Relaxed structures from a DFT study of these cases:
- interstitial F in Al3Sc (Pm-3m)
- interstitial F next to a vacancy of Sc in Al3Sc (Pm-3m)
- off-center F on Al's site in Al3Sc (Pm-3m)

They can include metastable forms and reference structures, such as a clean host or a free molecule. Learned potentials proposed many of the starting structures, and made any amorphous part.

A periodic cell (Al162FSc54), relaxed in r2SCAN:
217
Lattice="12.2612 0 12.2612 0 12.2612 12.2612 -12.2612 0 12.2612" pbc="T T T"
Al -2.036 2.034 4.084
Al 2.134 1.953 4.306
Al -6.134 0 6.133
Al -4.095 2.042 6.136
Al 0.003 2.034 6.123
Sc -8.176 0.002 8.176
Sc -4.091 0 8.178
Al -6.133 2.043 8.174
Al -2.049 2.042 8.182
Al 2.047 2.04 8.166
Al 6.137 2.043 8.184
Sc -4.091 4.087 8.178
Sc 0.001 4.086 8.169
Al -2.048 6.135 8.188
Al 2.045 6.136 8.182
Sc 0.001 8.178 8.178
Al -6.135 0.006 10.222
Al -2.046 0 10.221
Al 2.042 0.001 10.22
Al 6.129 0.001 10.219
Al -4.087 2.043 10.22
Al 0.001 2.043 10.216
Al 4.086 2.045 10.22
Al 8.164 2.043 10.211
Al -6.127 4.087 10.214
Al -2.042 4.086 10.219
Al 2.044 4.086 10.216
Al 6.13 4.091 10.218
Al -4.084 6.131 10.216
Al 0.001 6.129 10.219
Al 4.087 6.133 10.221
Al -2.044 8.171 10.216
Al 2.044 8.174 10.22
Al 0 10.214 10.214
Sc -8.186 0.012 12.273
Sc -4.089 0.002 12.263
Sc -0.001 0 12.261
Sc 4.086 0.001 12.262
Al -6.13 2.046 12.268
Al -2.042 2.044 12.261
Al 2.043 2.044 12.262
Al 6.128 2.045 12.262
Sc -4.083 4.088 12.26
Sc 0.002 4.086 12.259
Sc 4.087 4.088 12.261
Al -2.042 6.129 12.262
Al 2.044 6.129 12.261
Al 6.127 6.133 12.261
Sc -4.085 8.172 12.258
Sc -0.001 8.17 12.26
Sc 4.085 8.176 12.263
Al 2.041 10.217 12.268
Al 12.042 1.953 14.215
Al -6.13 0.007 14.307
Al -2.042 0 14.305
Al 2.043 0.001 14.305
Al 6.128 0.001 14.306
Al -4.08 2.044 14.305
Al 0.001 2.043 14.304
Al 4.086 2.044 14.305
Al 8.183 2.04 14.301
Al -8.162 2.059 14.32
Al -6.113 4.085 14.301
Al -2.04 4.086 14.304
Al 2.044 4.086 14.304
Al 6.133 4.086 14.304
Al -4.082 6.131 14.304
Al 0.001 6.127 14.304
Al 4.088 6.129 14.305
Al 8.166 6.136 14.304
Al -8.122 6.163 14.296
Al -2.044 8.169 14.304
Al 2.043 8.167 14.305
Al 6.129 8.174 14.304
Al 0.002 10.2 14.301
Al 4.08 10.217 14.307
Al -2.076 12.209 14.296
Al 2.029 12.25 14.32
F -11.077 2.903 15.164
Sc 4.087 0 16.349
Al -6.113 2.04 16.347
Al -2.04 2.043 16.347
Al 2.044 2.043 16.347
Al 6.133 2.043 16.347
Sc -4.081 4.089 16.35
Sc 0.002 4.085 16.346
Sc 4.089 4.086 16.347
Sc 8.179 4.086 16.347
Al -10.208 6.123 16.345
Al -2.041 6.128 16.348
Al 2.044 6.127 16.347
Al 6.129 6.129 16.347
Sc -0.002 8.168 16.35
Sc 4.088 8.17 16.349
Sc 8.17 8.178 16.348
Al 2.047 10.2 16.347
Al 6.134 10.214 16.348
Sc -8.113 4.107 16.368
Sc 12.179 4.169 16.43
Al -6.115 6.139 16.356
Al 10.192 6.157 16.359
Sc -8.171 8.177 16.352
Sc -4.086 8.173 16.35
Al -6.131 10.218 16.352
Al -2.052 10.202 16.356
Sc -0.02 12.2 16.368
Sc -4.09 12.258 16.352
Sc 4.098 12.251 16.354
Al -2.042 0 18.39
Al 2.044 0 18.39
Al -8.122 2.035 18.424
Al -4.082 2.043 18.392
Al 0.001 2.043 18.388
Al 4.088 2.044 18.39
Al -10.208 4.084 18.385
Al -6.115 4.095 18.4
Al -2.041 4.087 18.389
Al 2.044 4.086 18.388
Al 6.129 4.086 18.39
Al 10.192 4.098 18.418
Al -8.168 6.138 18.399
Al -4.079 6.134 18.395
Al 0 6.128 18.389
Al 4.087 6.129 18.39
Al 8.16 6.135 18.396
Al 12.25 6.157 18.418
Al -10.217 8.182 18.397
Al -6.129 8.178 18.396
Al -2.047 8.166 18.395
Al 2.045 8.169 18.392
Al 6.132 8.171 18.392
Al -8.174 10.221 18.395
Al -4.091 10.216 18.396
Al -0.008 10.202 18.4
Al 4.093 10.21 18.397
Al 8.178 10.216 18.392
Al 2.052 12.209 18.424
Al -2.051 12.255 18.399
Al 6.138 12.255 18.397
Al -2.044 2.043 20.431
Al 2.043 2.044 20.428
Sc -8.171 4.09 20.438
Sc -4.086 4.089 20.435
Sc -0.002 4.089 20.429
Sc 4.088 4.088 20.431
Al -6.129 6.135 20.44
Al -2.047 6.134 20.427
Al 2.045 6.131 20.431
Al 6.132 6.131 20.432
Sc -8.174 8.178 20.439
Sc -4.091 8.178 20.44
Sc -0.002 8.173 20.435
Sc 4.09 8.172 20.434
Sc 8.171 8.178 20.439
Al -10.217 10.22 20.435
Al -6.134 10.221 20.44
Al -2.048 10.216 20.44
Al 2.044 10.211 20.445
Al 6.133 10.215 20.437
Al 10.217 10.216 20.432
Sc -0.003 12.258 20.438
Sc 8.176 12.258 20.434
Sc 4.096 12.253 20.451
Al 2.041 0.007 22.478
Al 0.002 2.04 22.461
Al 4.08 2.046 22.478
Al -2.052 4.095 22.463
Al 2.047 4.085 22.461
Al -4.091 6.135 22.477
Al -0.008 6.139 22.463
Al 4.093 6.136 22.472
Al -6.134 8.179 22.482
Al -2.048 8.178 22.477
Al 2.044 8.184 22.473
Al 6.133 8.175 22.477
Al -8.18 10.222 22.483
Al -4.092 10.221 22.482
Al -0.004 10.218 22.479
Al 4.087 10.219 22.48
Al 8.173 10.215 22.477
Al 10.212 12.255 22.472
Al -2.076 2.035 24.47
Al 2.029 2.059 24.511
Sc -4.09 4.09 24.519
Sc -0.02 4.107 24.462
Sc 4.098 4.092 24.512
Al -2.051 6.138 24.516
Al 6.138 6.136 24.516
Al 2.052 6.163 24.47
Sc -4.091 8.178 24.523
Sc -0.003 8.177 24.519
Sc 4.096 8.189 24.514
Al -6.135 10.222 24.529
Al -2.046 10.221 24.522
Al 2.042 10.22 24.523
Al 6.129 10.219 24.523
Al 10.212 10.21 24.516
Sc 8.159 12.253 24.514
Sc 12.256 12.251 24.512
Al 2.134 4.306 26.476
Al -2.036 4.084 26.556
Al 0.003 6.123 26.556
Al -2.049 8.182 26.565
Al 2.047 8.166 26.563
Al 6.137 8.184 26.565
Al -4.087 10.22 26.566
Al 0.001 10.216 26.566
Al 4.086 10.22 26.567
Al 8.164 10.211 26.565
Sc 0.001 8.169 28.608
Al -2.042 10.219 28.609
Al 2.044 10.216 28.608
Sc -4.083 12.26 28.61
Sc 0.002 12.259 28.608
Al -2.048 8.188 30.657
Al 0.001 10.219 30.652
Sc -0.001 12.26 32.692

A periodic cell (Al162FSc54), relaxed in r2SCAN:
217
Lattice="12.2612 0 12.2612 0 12.2612 12.2612 -12.2612 0 12.2612" pbc="T T T"
F 0.796 0.796 2.044
Al 2.098 2.098 4.216
Al 6.139 0.001 6.139
Al -0.003 2.048 6.142
Al -2.05 4.088 6.136
Al 0.001 6.139 6.139
Sc -4.087 0 8.172
Sc 0.001 0.001 8.168
Sc 8.175 0 8.176
Al -2.045 2.044 8.178
Al 2.046 2.046 8.174
Al 6.133 2.045 8.181
Sc -0.002 4.089 8.178
Sc 4.092 4.092 8.185
Al -2.045 6.132 8.176
Al 2.045 6.133 8.181
Sc 0 8.175 8.176
Al -6.122 0.001 10.209
Al -2.041 0.001 10.216
Al 2.043 0 10.218
Al -4.085 2.045 10.217
Al 0 2.043 10.218
Al 4.085 2.042 10.219
Al 8.166 2.044 10.214
Al -2.045 4.085 10.219
Al 2.042 4.085 10.219
Al 6.128 4.089 10.218
Al -4.086 6.131 10.218
Al -0.003 6.126 10.217
Al 4.089 6.128 10.218
Al -2.046 8.169 10.216
Al 2.044 8.166 10.214
Al -0.002 10.212 10.216
Sc -4.084 0.001 12.259
Sc -0.001 -0.001 12.26
Al -6.128 2.047 12.267
Al -2.043 2.042 12.261
Al 2.042 2.042 12.262
Al 6.124 2.044 12.262
Al 10.205 2.043 12.258
Sc -8.163 4.099 12.263
Sc -4.088 4.086 12.26
Sc -0.001 4.084 12.261
Sc 4.086 4.086 12.261
Sc 8.163 4.092 12.254
Al -6.128 6.134 12.259
Al -2.046 6.126 12.262
Al 2.044 6.124 12.262
Al 6.13 6.13 12.258
Sc -4.088 8.173 12.263
Sc -0.002 8.156 12.254
Sc 4.092 8.163 12.254
Al 2.043 10.205 12.258
Al -6.121 0.008 14.305
Al -2.042 0 14.305
Al 2.041 -0.001 14.305
Al 6.121 0.001 14.305
Al -8.207 2.026 14.305
Al -4.081 2.045 14.305
Al -0.001 2.041 14.305
Al 4.082 2.042 14.305
Al 8.167 2.045 14.305
Al 12.005 2.288 14.305
Al -10.235 4.054 14.305
Al -6.128 4.083 14.305
Al -2.043 4.085 14.305
Al 2.042 4.082 14.305
Al 6.126 4.085 14.305
Al -4.09 6.128 14.305
Al 0.001 6.121 14.305
Al 4.085 6.126 14.305
Al 8.16 6.142 14.305
Al -6.133 8.171 14.305
Al -2.044 8.167 14.305
Al 2.045 8.167 14.305
Al 6.142 8.16 14.305
Al -0.013 10.164 14.305
Al 2.288 12.005 14.305
Sc -0.001 -0.001 16.35
Al -6.128 2.047 16.342
Al -2.043 2.042 16.349
Al 2.042 2.042 16.347
Al 6.124 2.044 16.347
Sc -8.163 4.099 16.346
Sc -4.088 4.086 16.35
Sc -0.001 4.084 16.348
Sc 4.086 4.086 16.349
Al -2.046 6.126 16.348
Al 2.044 6.124 16.347
Sc -8.175 8.174 16.35
Sc -4.088 8.173 16.347
Sc -4.084 0.001 16.35
Al 10.205 2.043 16.351
Sc 8.163 4.092 16.356
Sc 12.254 4.111 16.375
Al -6.128 6.134 16.35
Al 6.13 6.13 16.351
Al 10.211 6.144 16.36
Sc -0.002 8.156 16.355
Sc 4.092 8.163 16.356
Sc 8.177 8.177 16.352
Al -2.045 10.216 16.362
Al 2.043 10.205 16.351
Al 6.144 10.211 16.36
Sc -0.007 12.255 16.384
Sc 4.111 12.254 16.375
Al -2.041 0.001 18.393
Al 2.043 0 18.392
Al -4.085 2.045 18.393
Al 0 2.043 18.392
Al 4.085 2.042 18.39
Al 8.166 2.044 18.396
Al -8.156 2.055 18.411
Al -10.206 4.105 18.411
Al -6.128 4.089 18.396
Al -2.045 4.085 18.391
Al 2.042 4.085 18.39
Al 6.128 4.089 18.391
Al -8.172 6.134 18.396
Al -4.086 6.131 18.392
Al -0.003 6.126 18.392
Al 4.089 6.128 18.391
Al 8.172 6.134 18.395
Al -10.216 8.176 18.393
Al -6.13 8.175 18.392
Al -2.046 8.169 18.394
Al 2.044 8.166 18.396
Al 6.134 8.172 18.395
Al -8.176 10.216 18.391
Al -4.092 10.215 18.394
Al -0.002 10.212 18.394
Al 4.088 10.211 18.397
Al -6.135 12.258 18.392
Al -2.049 12.259 18.394
Al 2.048 12.258 18.403
Sc 0.001 0.001 20.441
Al -2.045 2.044 20.431
Al 2.046 2.046 20.436
Al 6.133 2.045 20.428
Sc -4.088 4.089 20.436
Sc -0.002 4.089 20.432
Sc 4.092 4.092 20.424
Sc 8.173 4.089 20.435
Al -6.129 6.132 20.434
Al -2.045 6.132 20.433
Al 2.045 6.133 20.428
Al 6.132 6.132 20.437
Sc -8.172 8.173 20.436
Sc -4.088 8.174 20.436
Sc 0 8.175 20.433
Sc 4.089 8.173 20.435
Sc 8.174 8.174 20.434
Al -10.217 10.216 20.431
Al -6.129 10.216 20.433
Al -2.045 10.216 20.438
Al 2.044 10.216 20.439
Al 6.132 10.216 20.437
Al 10.216 10.216 20.433
Sc -8.172 12.259 20.432
Sc 4.089 12.259 20.439
Al -0.003 2.048 22.468
Al 4.105 2.055 22.46
Al -2.05 4.088 22.473
Al 2.055 4.105 22.46
Al 6.134 4.089 22.475
Al -4.089 6.134 22.475
Al 0.001 6.139 22.47
Al 4.089 6.134 22.475
Al -6.127 8.172 22.475
Al -2.043 8.181 22.475
Al 2.045 8.176 22.478
Al 6.131 8.175 22.479
Al -8.173 10.211 22.473
Al -4.08 10.219 22.475
Al 0.001 10.22 22.477
Al 4.085 10.216 22.48
Al 8.169 10.215 22.477
Al 6.126 12.258 22.479
Al 10.212 12.259 22.477
Al 2.098 2.098 24.393
Sc -0.007 4.111 24.496
Al -2.05 6.144 24.511
Al 2.047 6.134 24.528
Sc -4.084 8.177 24.518
Sc 0.001 8.177 24.52
Sc 4.086 8.174 24.521
Al -6.117 10.211 24.511
Al -2.042 10.219 24.523
Al 2.042 10.219 24.522
Al 6.126 10.215 24.523
Al 10.216 10.216 24.509
Sc -8.15 12.254 24.496
Sc 4.084 12.26 24.522
Sc 8.156 12.259 24.515
Al -2.1 4.188 26.566
Al 0.008 6.14 26.566
Al 4.083 6.134 26.566
Al -2.044 8.178 26.566
Al 2.045 8.18 26.566
Al -8.073 10.161 26.566
Al -4.084 10.217 26.566
Al 0 10.219 26.566
Al 4.085 10.218 26.566
Al 8.167 10.217 26.566
Al 10.164 12.248 26.566
Al 2.047 6.134 28.604
Sc 0.001 8.177 28.612
Al -2.042 10.219 28.609
Al 2.042 10.219 28.61
Al 6.126 10.215 28.609
Sc 4.084 12.26 28.61
Sc 8.156 12.259 28.617
Al -2.043 8.181 30.657
Al -4.08 10.219 30.657
Al 0.001 10.22 30.655
Al 2.048 12.258 34.729
Sc -0.007 12.255 36.748

A periodic cell (Al162FSc53), relaxed in r2SCAN:
216
Lattice="12.2612 0 12.2612 0 12.2612 12.2612 -12.2612 0 12.2612" pbc="T T T"
Al -2.007 0 2.026
Al -2.057 2.039 4.112
Al 2.014 2.014 4.054
Al 2.047 0.002 6.137
Al -4.091 2.046 6.136
Al 0.002 2.047 6.137
Al 4.08 2.038 6.125
Al -2.047 4.09 6.135
Al 2.038 4.08 6.125
Al -0.001 6.134 6.134
Sc -4.087 -0.001 8.175
Sc -0.001 -0.001 8.174
Sc 4.089 0 8.176
Al -6.126 2.046 8.17
Al -2.045 2.046 8.178
Al 2.044 2.044 8.177
Al 6.131 2.042 8.174
Sc 0 4.089 8.176
Al -2.041 6.137 8.181
Al 2.042 6.131 8.174
Al -2.041 0.001 10.22
Al 2.046 0.001 10.22
Al 6.138 0.002 10.22
Al -8.149 2.039 10.205
Al -4.084 2.046 10.217
Al 0.001 2.046 10.22
Al 4.088 2.044 10.217
Al 8.183 2.039 10.227
Al -6.126 4.09 10.215
Al -2.043 4.09 10.219
Al 2.044 4.088 10.217
Al 6.128 4.086 10.213
Al -4.08 6.137 10.22
Al 0.002 6.138 10.22
Al 4.086 6.128 10.213
Al -2.028 8.19 10.233
Al 2.039 8.183 10.227
Al -10.236 0 10.254
Sc -4.087 -0.001 12.26
Sc 0.002 0.002 12.263
Sc 4.093 0.001 12.262
Sc 8.17 0.005 12.267
Al -6.124 2.047 12.263
Al -2.042 2.046 12.262
Al 2.045 2.045 12.262
Al 6.134 2.046 12.263
Sc -4.085 4.089 12.261
Sc 0.001 4.093 12.262
Sc 4.087 4.087 12.259
Al -6.127 6.134 12.26
Al -2.042 6.138 12.263
Al 2.046 6.134 12.263
Al 6.13 6.13 12.258
Sc -4.084 8.178 12.264
Sc 0.005 8.17 12.267
Al -1.982 10.279 12.272
F -11.332 0.929 13.191
Al -6.124 0.002 14.308
Al -2.042 0.001 14.307
Al 2.045 0.001 14.306
Al 6.134 0.002 14.308
Al -8.207 2.014 14.275
Al -4.084 2.044 14.305
Al 0.001 2.045 14.306
Al 4.086 2.045 14.306
Al 8.182 2.039 14.301
Al 12.113 2.056 14.317
Al -6.137 4.08 14.299
Al -2.044 4.088 14.305
Al 2.045 4.086 14.306
Al 6.128 4.085 14.305
Al -4.088 6.131 14.304
Al 0.002 6.134 14.308
Al 4.085 6.128 14.305
Al 8.17 6.136 14.307
Al -6.131 8.174 14.304
Al -2.035 8.183 14.3
Al 2.039 8.182 14.301
Al 6.136 8.17 14.307
Al 0 10.254 14.287
Al 2.056 12.113 14.317
Al -6.137 2.038 16.341
Al -2.044 2.044 16.349
Al 2.045 2.045 16.347
Al 6.128 2.044 16.346
Sc -8.195 4.067 16.328
Sc -4.094 4.085 16.346
Sc -0.002 4.087 16.348
Sc 4.088 4.088 16.349
Sc 8.171 4.086 16.348
Al -6.136 6.125 16.34
Al -2.048 6.128 16.347
Al 2.044 6.128 16.346
Al 6.131 6.131 16.347
Sc -8.176 8.168 16.346
Sc -4.084 8.177 16.34
Sc 4.086 8.171 16.348
Al -6.133 10.213 16.347
Sc -4.085 0 16.35
Sc 0.001 0.001 16.354
Sc 12.253 4.091 16.352
Al 10.215 6.135 16.351
Sc -0.002 8.166 16.358
Sc 8.175 8.175 16.354
Al -2.045 10.216 16.354
Al 2.039 10.205 16.374
Al 6.135 10.215 16.351
Sc -0.019 12.242 16.41
Sc -4.095 12.259 16.358
Sc 4.091 12.253 16.352
Al -2.042 0.002 18.399
Al 2.046 0.002 18.395
Al -4.088 2.042 18.392
Al 0.002 2.046 18.395
Al 4.085 2.044 18.389
Al -6.136 4.078 18.386
Al -2.048 4.086 18.389
Al 2.044 4.085 18.389
Al 6.131 4.086 18.392
Al -8.183 6.125 18.386
Al -4.09 6.127 18.388
Al -0.003 6.13 18.391
Al 4.086 6.131 18.392
Al 8.178 6.135 18.397
Al -10.219 8.174 18.392
Al -6.134 8.171 18.388
Al -2.049 8.172 18.394
Al 2.046 8.17 18.397
Al 6.135 8.178 18.397
Al -8.175 10.213 18.389
Al -4.089 10.212 18.394
Al -0.005 10.208 18.404
Al 4.09 10.215 18.396
Al -6.131 12.258 18.391
Al -2.053 12.256 18.404
Al 6.134 12.26 18.395
Sc -4.084 0.003 20.439
Sc 0.005 0.005 20.431
Al -2.035 2.039 20.444
Al 2.039 2.039 20.443
Sc -8.176 4.085 20.429
Sc -4.084 4.078 20.438
Sc -0.002 4.097 20.427
Sc 4.086 4.086 20.432
Sc 8.175 4.093 20.437
Al -6.134 6.127 20.432
Al -2.049 6.132 20.433
Al 2.046 6.136 20.431
Al 6.135 6.135 20.439
Sc -12.258 8.178 20.439
Sc -8.183 8.177 20.438
Sc -4.092 8.17 20.431
Sc -0.001 8.175 20.436
Sc 4.093 8.175 20.437
Sc 8.187 8.187 20.449
Al -6.129 10.212 20.433
Al -2.047 10.214 20.442
Al 2.046 10.217 20.439
Al 6.137 10.22 20.442
Sc -8.164 12.259 20.427
Al -1.982 0.011 22.54
Al 0 2.026 22.516
Al -2.045 4.093 22.477
Al 2.039 4.112 22.466
Al -4.089 6.132 22.474
Al -0.005 6.143 22.469
Al 4.09 6.135 22.476
Al -6.129 8.172 22.474
Al -2.047 8.18 22.475
Al 2.046 8.178 22.478
Al 6.137 8.181 22.481
Al -8.169 10.216 22.477
Al -4.081 10.214 22.475
Al 0.001 10.22 22.481
Al 4.09 10.219 22.48
Al 8.19 10.233 22.494
Al -12.25 10.279 22.54
Al -6.118 12.256 22.469
Al 2.056 2.056 24.374
Al -2.007 2.026 24.522
Sc -4.095 4.097 24.521
Sc -0.019 4.149 24.504
Sc 4.091 4.091 24.514
Al -2.053 6.143 24.517
Al 2.047 6.137 24.524
Sc -8.164 8.166 24.521
Sc -4.087 8.175 24.521
Sc -0.001 8.174 24.522
Sc 4.089 8.176 24.522
Al -6.118 10.208 24.517
Al -2.041 10.22 24.523
Al 2.046 10.22 24.523
Al 6.138 10.22 24.524
Al -10.236 10.254 24.522
Sc -8.112 12.242 24.504
Al 2.014 4.054 26.537
Al -2.057 4.112 26.561
Al 0.002 6.137 26.57
Al 4.08 6.125 26.561
Al -2.045 8.178 26.569
Al 2.044 8.177 26.566
Al -8.149 10.205 26.561
Al -4.084 10.217 26.569
Al 0.001 10.22 26.568
Al 4.088 10.217 26.567
Al 8.183 10.227 26.561
Al 2.038 6.125 28.603
Sc 0 8.176 28.611
Al -2.043 10.219 28.612
Al 2.044 10.217 28.611
Sc 4.087 12.259 28.609
Al -2.041 8.181 30.659
Al -4.08 10.22 30.659
Al 0.002 10.22 30.661
Al -2.028 10.233 32.713
Al 2.039 10.227 32.705

A periodic cell (Al161FSc54), relaxed in r2SCAN:
216
Lattice="12.2612 0 12.2612 0 12.2612 12.2612 -12.2612 0 12.2612" pbc="T T T"
Al 2.111 1.991 4.186
Al -2.047 0 6.125
Al -4.074 2.042 6.121
Al -0.007 2.043 6.091
Al 4.1 2.03 6.142
Sc -4.087 0 8.171
Sc 0 0.005 8.164
Sc 8.174 0 8.177
Al -2.045 2.043 8.169
Al 2.047 2.041 8.164
Al 6.135 2.042 8.183
Sc -4.087 4.086 8.171
Sc 0 4.08 8.155
Sc 4.088 4.087 8.174
Al -2.042 6.128 8.167
Al 2.042 6.128 8.171
Al -2.042 0.002 10.214
Al 2.041 0.001 10.217
Al 10.215 0 10.224
Al -8.161 2.03 10.207
Al -4.082 2.043 10.215
Al 0 2.044 10.21
Al 4.08 2.044 10.219
Al 8.187 2.042 10.227
Al -6.126 4.083 10.215
Al -2.041 4.086 10.213
Al 2.04 4.086 10.214
Al 6.126 4.087 10.219
Al -4.081 6.13 10.217
Al -0.001 6.129 10.213
Al 4.083 6.13 10.216
Al -2.04 8.174 10.217
Al -10.151 1.991 12.163
Sc -4.084 -0.001 12.258
Sc -0.002 0.003 12.259
Sc 8.166 0.002 12.267
Al -6.122 2.04 12.267
Al -2.042 2.045 12.259
Al 2.039 2.044 12.261
Al 6.117 2.043 12.263
Al 10.211 2.042 12.293
Sc -8.162 4.084 12.253
Sc -4.082 4.087 12.26
Sc -0.002 4.088 12.259
Sc 4.078 4.089 12.259
Sc 8.151 4.089 12.259
Al -6.124 6.132 12.258
Al -2.04 6.133 12.261
Al 2.04 6.132 12.259
Al 6.125 6.131 12.263
Sc -4.083 8.175 12.262
Sc 0.002 8.185 12.264
Sc 4.087 8.172 12.26
Al -10.22 0.04 14.305
Al -2.041 0.004 14.305
Al 2.039 0.003 14.305
Al 6.12 0.001 14.305
Al 10.235 0.042 14.305
Al -8.177 2.041 14.305
Al -4.08 2.042 14.305
Al -0.002 2.046 14.305
Al 4.078 2.043 14.305
Al 8.133 2.044 14.305
Al -6.124 4.077 14.305
Al -2.042 4.089 14.305
Al 2.038 4.088 14.305
Al 6.112 4.085 14.305
Al 10.137 4.131 14.305
Al -10.092 4.171 14.305
Al -8.132 6.149 14.305
Al -4.081 6.133 14.305
Al 0 6.135 14.305
Al 4.078 6.13 14.305
Al 8.169 6.133 14.305
Al -6.125 8.179 14.305
Al -2.041 8.178 14.305
Al 2.044 8.175 14.305
Al 6.127 8.179 14.305
Al -4.071 10.227 14.305
Al 4.079 10.218 14.305
Al 0.004 10.255 14.305
Sc 8.166 0.002 16.343
Al -6.122 2.04 16.343
Al 2.039 2.044 16.348
Al 6.117 2.043 16.347
Al 10.211 2.042 16.316
Sc -4.082 4.087 16.35
Al -2.04 6.133 16.348
Al 6.125 6.131 16.347
Sc -8.177 8.173 16.349
Sc -4.083 8.175 16.348
Sc 0.002 8.185 16.345
Sc 4.087 8.172 16.35
Sc 8.17 8.179 16.35
Al -2.041 10.225 16.348
Al 2.049 10.22 16.344
Sc -4.084 -0.001 16.352
Sc -0.002 0.003 16.351
Al -2.042 2.045 16.351
Sc -8.162 4.084 16.357
Sc -0.002 4.088 16.351
Sc 4.078 4.089 16.35
Sc 8.151 4.089 16.351
Al -6.124 6.132 16.352
Al 2.04 6.132 16.35
Al 10.213 6.133 16.359
Al 6.135 10.215 16.352
Sc 0.007 12.257 16.36
Al -2.042 0.002 18.395
Al 2.041 0.001 18.392
Al -4.082 2.043 18.395
Al 0 2.044 18.4
Al 4.08 2.044 18.391
Al -10.22 4.09 18.384
Al -6.126 4.083 18.394
Al -2.041 4.086 18.397
Al 2.04 4.086 18.396
Al 6.126 4.087 18.391
Al 10.215 4.087 18.38
Al -8.177 6.128 18.39
Al -4.081 6.13 18.393
Al -0.001 6.129 18.396
Al 4.083 6.13 18.394
Al 8.169 6.131 18.391
Al -6.129 8.173 18.39
Al -2.04 8.174 18.392
Al 2.043 8.174 18.395
Al 6.131 8.172 18.395
Al 10.216 8.178 18.392
Al -8.173 10.215 18.388
Al -4.086 10.218 18.389
Al 0.002 10.212 18.398
Al 4.091 10.213 18.398
Al 8.178 10.218 18.395
Al 2.059 12.241 18.404
Al 6.136 12.259 18.397
Sc 0 0.005 20.446
Al -2.045 2.043 20.441
Al 2.047 2.041 20.446
Al 6.135 2.042 20.427
Sc -4.087 4.086 20.438
Sc 4.088 4.087 20.435
Al -6.13 6.129 20.433
Al -2.042 6.128 20.442
Al 2.042 6.128 20.438
Al 6.131 6.129 20.438
Sc -8.173 8.17 20.43
Sc -4.086 8.172 20.433
Sc -0.001 8.171 20.441
Sc 4.088 8.17 20.441
Sc 8.176 8.172 20.437
Sc 12.261 8.171 20.43
Al -6.128 10.214 20.432
Al -2.042 10.218 20.432
Al 2.044 10.213 20.443
Al 6.133 10.214 20.438
Al 10.219 10.218 20.439
Sc -8.168 12.256 20.422
Sc 4.093 12.256 20.448
Sc 0 4.08 20.454
Al -0.007 2.043 22.518
Al -2.046 4.087 22.491
Al 2.041 4.09 22.487
Al -4.092 6.131 22.479
Al 0.003 6.127 22.493
Al 4.084 6.128 22.481
Al -10.218 8.174 22.476
Al -6.131 8.172 22.475
Al -2.045 8.178 22.478
Al 2.042 8.174 22.48
Al 6.132 8.173 22.481
Al -12.259 10.212 22.473
Al -8.171 10.213 22.472
Al -4.084 10.218 22.475
Al -0.003 10.222 22.477
Al 4.088 10.215 22.482
Al 8.175 10.218 22.482
Al -10.203 12.241 22.467
Al -6.125 12.259 22.474
Al 6.132 12.259 22.485
Al -2.048 6.133 24.512
Al 2.03 6.12 24.545
Sc -4.091 8.179 24.521
Sc -0.004 8.188 24.517
Sc 4.085 8.173 24.521
Al -10.212 10.22 24.526
Al -6.126 10.215 24.519
Al -2.045 10.223 24.522
Al 2.041 10.221 24.522
Al 6.131 10.218 24.526
Al 10.22 10.225 24.523
Sc -8.151 12.247 24.522
Sc -12.254 12.257 24.51
Sc 4.081 12.259 24.521
Sc -0.003 4.064 24.564
F 0.671 3.146 26.566
Al -0.025 6.179 26.566
Al -2.047 8.178 26.566
Al 2.036 8.18 26.566
Al -4.086 10.221 26.566
Al -0.003 10.226 26.566
Al 4.081 10.217 26.566
Al -6.118 12.259 26.566
Sc -0.003 4.064 28.568
Al 2.03 6.12 28.587
Sc -0.004 8.188 28.615
Al -2.045 10.223 28.61
Al 2.041 10.221 28.61
Al 6.131 10.218 28.606
Sc -8.151 12.247 28.61
Sc 4.081 12.259 28.611
Al 0.003 6.127 30.639
Al 6.132 12.259 30.647
Al 2.042 8.174 30.652
Al -0.003 10.222 30.655
Al 2.044 10.213 32.689
